{"compound": "clean NiAl(110) surface", "system": "surface Ni atom (bonded to H, 6 Al and 4 Ni; 0.2 Å below the adsorbate-free surface's top heavy atom; one of 2 alike) beside reacted HBr (split into Br (on Al and Ni) and H (on Ni)), θ = 1.08 nm⁻²", "method": "RPBE ΔSCF on r²SCAN+rVV10 geometries", "remark": "its lab check passed, but had no case like this; other products may be lower", "nickel 2p3/2 electron binding energy below the Fermi level after calibration against a single experimental peak [eV]": 852.77, "Ni 2p3/2 chemical shift referenced to the substrate's own Ni 2p3/2 line [eV]": -0.11}
{"compound": "clean NiSi(010) slab (Miller indices referred to the Pnma cell with b shortest)", "system": "surface Ni atom (bonded to 4 Si, and to Cl of the adsorbate; 0.2 Å above the adsorbate-free surface's top heavy atom) beside reacted WCl6 (split into Cl4W (on Ni and Si) and 2 × Cl (on Si)), θ = 0.89 nm⁻²", "method": "PBEsol ΔSCF on r²SCAN+rVV10 geometries", "remark": "its lab check passed, but had no case like this; the thin slab distorts; the surface is metastable, as it has a lower form; its calibration, in a metal, may not carry over; other products may be lower", "nickel 2p3/2 electron binding energy below the Fermi level after calibration against a single experimental peak [eV]": 852.87}